DFT results

1. amorphous In-Ga oxide (In:Ga = 1:2), Ga atom (with a share of the trapped electrons; neighbours O at 1.87, 1.96 and 2.21 Å; nearest metal In at 2.68 Å; 1.25 Å from the defect) at an O vacancy (charge 0; the missing O was bonded to 1 In and 2 Ga; nearest metals Ga at 1.2 Å, In at 2.2 Å, Ga at 2.6 Å, Ga at 2.8 Å and Ga at 3.5 Å): r2SCAN meta-GGA (remark: a learned potential made the glass) defect-induced increase in the s-electron population of the atom's sphere 0.19
2. amorphous oxide of In and Ga in the atomic ratio 1:5, Ga atom (with a share of the trapped electrons; neighbours O at 1.90, 1.92 and 1.98 Å; nearest metal Ga at 2.54 Å; 2.54 Å from the defect) at interstitial H (charge -1; as a hydroxyl; nearest metals Ga at 2.4 Å, Ga at 2.5 Å, Ga at 2.5 Å, Ga at 2.7 Å and Ga at 2.8 Å): r2SCAN meta-GGA (remark: a learned potential made the glass; metals trap two of the electrons, and in HSE06 such forms are almost never as stable as charge +1) defect-induced increase in the s-electron population of the atom's sphere 0.14